With r2SCAN, we obtain for rhombohedral In2Ga3NAs4 (R3m) (+1% biaxial strain in the (0001) plane) a volume of 22.6 Å³/atom. Calculations on AuAgCuZn (F-43m) with r2SCAN yield a volume of 14.9 Å³/atom. Calculations on In2B3N5 (I-4m2) (at 2 GPa) with HSE06 yield a volume of 8.9 Å³/atom. Calculations on TiIrCoIn (F-43m) with r2SCAN yield a volume of 15.1 Å³/atom. Calculations on tetragonal Ta2Ru3Al (P4/mmm) with HSE06 yield a volume of 14.8 Å³/atom. With AM05, we obtain for cubic Mo3Ir (Pm-3n) a volume of 15.0 Å³/atom. With LDA, we obtain for monoclinic Cs2NaRhI4Br2 (C2/m) a volume of 34.7 Å³/atom. Calculations on tetragonal Mo3Cu2 (I4/mmm) with HSE06 yield a volume of 14.1 Å³/atom.